Simulation summary

According to G0W0@ωB97X-D3(BJ)//ωB97X-D3(BJ), gaseous As(SH)2 (name: bis(sulfanyl)arsenic) (remark: not checked against measurements) has a binding energy of occupied level 13 counted down from the HOMO, degenerate levels counted once of 22.6 eV and a binding energy of occupied level 14 counted down from the HOMO, degenerate levels counted once of 23.8 eV. According to G0W0@ωB97X-D3(BJ)//ωB97X-D3(BJ), gaseous VO(OEt)3 (name: triethoxooxovanadium) (remark: not checked against measurements) has a binding energy of occupied level 13 counted down from the HOMO, degenerate levels counted once of 20.3 eV, a binding energy of occupied level 14 counted down from the HOMO, degenerate levels counted once of 24.0 eV, a binding energy of occupied level 15 counted down from the HOMO, degenerate levels counted once of 27.8 eV and a binding energy of occupied level 16 counted down from the HOMO, degenerate levels counted once of 30.2 eV.